Calculated properties

r2SCAN meta-GGA run on Ga7AlAs8 (F-43m), Pt on Ga's site, an ordered alloy, on the 4a site with 4 As neighbours at a mean 2.46 Å (remark: this charge state isn't settled) finished: Bader charge of the Pt atom in charge state +1 = -0.36 e